First-principles data

α-cristobalite SiO₂(101) slab with 4.9 single Si–OH groups per square nanometer of surface, reaction Si-O-H* + InMe3 → Si-O-InMe2* + CH4 (next cycle's ligand exchange; following O-H* + SiCl4 → O-SiCl3* + HCl and then O-SiCl3* + H2O → O-SiCl2(OH)* + HCl and then O-SiCl2(OH)* + H2O → O-SiCl(OH)2* + HCl and then O-SiCl(OH)2* + H2O → O-Si(OH)3* + HCl; the grafted Si is bonded to one O of the surface), cell area 1.63 nm²
functional: r2SCAN+rVV10
vacuum-aligned highest occupied eigenvalue of the initial slab: -7.95 eV
vacuum-aligned lowest empty level of the slab before the surface reaction: -1.39 eV
outward dipole change Δμ per cell (TS − initial surface): -0.02 e Å